monoclinic Pu(OH)2Cl (P21/m) by r²SCAN+U => ΔE_f -2.19 eV/atom